First-principles data

formula; case; theory; remark; result
amorphous HfO2 with 6.7 OH per nm²; "reaction [C4H9S]* + HfCl4 → Cl* + [C4H9S]HfCl3 at a full inhibitor layer of butanethiol (bound by BuSH + OH* → C4H9S* + H2O; 3.3 per nm²), less one molecule per cell,, 1.19 nm² cell"; HSE06-D3(BJ)//r2SCAN+rVV10; "not checked against measurements; one patch of a glass that a learned potential made; the separated products may be too high"; reaction energy (from the separated reactants to the separated products) 0.71 eV
surface decomposition of SiCl3I* to SiCl3* + I* on the Si termination of TiSi2(111) in the C54 phase; -; optB88-vdW//rev-vdW-DF2; not checked against measurements; reaction energy (each species adsorbed separately) -1.03 eV
amorphous SiO2 with 4.1 OH per nm²; "reaction [C4H7O2]* + Mo(CO)6 → [C4H7O2]Mo(CO)5* + CO at a full inhibitor layer of butanoic acid (bound by nPrCOOH + OH* → C4H7O2* + H2O; 3.4 per nm²), less one molecule per cell,, 1.45 nm² cell"; optB88-vdW//r2SCAN+rVV10; "not checked against measurements; one patch of a glass that a learned potential made; the slab has a lower form"; "reaction energy (from the separated reactants to the adsorbed products) 0.18 eV; reaction energy (from the separated reactants to the separated products) 0.20 eV"
the reaction CCHCHCHCHCC* → CCCHCHCHCC* + H* on Mo(110); -; RPBE//rev-vdW-DF2; not checked against measurements; reaction energy (each species adsorbed separately) -0.16 eV
bare (0001) face of ruthenium; "reaction HfCp2Cl2 → C10H9Cl2Hf* + H* (by C-H scission; HfCp2Cl2 = dichlorobis(cyclopentadienyl)hafnium) at a full inhibitor layer of bis(dimethylamino)dimethylsilane (bound by SiMe2(NMe2)2 → SiC6H17N2* + ½ H2; 1.9 per nm²), 1.57 nm² surface unit cell"; rev-vdW-DF2//r2SCAN+rVV10; "not checked against measurements; the inhibitors move aside, over an unknown barrier"; reaction energy (from the separated reactants to the adsorbed products) 0.28 eV
CH3Cl* → CH3* + Cl* on Al/Rh-terminated RhAl(110); -; r2SCAN+rVV10//rev-vdW-DF2; not checked against measurements; reaction energy (each species adsorbed separately) -1.33 eV
amorphous TiO2 with 4.1 OH per nm²; "reaction O-H* + MoCl5 → O-MoCl4* + HCl at a full inhibitor layer of aniline (bound by aniline + OH* → C6H6N* + H2O; 2.7 per nm²), less one molecule per cell,, 1.46 nm² cell"; rev-vdW-DF2//r2SCAN+rVV10; "not checked against measurements; one patch of a glass that a learned potential made"; reaction energy (from the separated reactants to the separated products) -0.22 eV
SiHOC(CH3)(CHC(CH3)(O))* → SiH* + acac* on Ir(211); acac: acetylacetonate; r2SCAN+rVV10//rev-vdW-DF2; not checked against measurements; reaction energy (each species adsorbed separately) -0.69 eV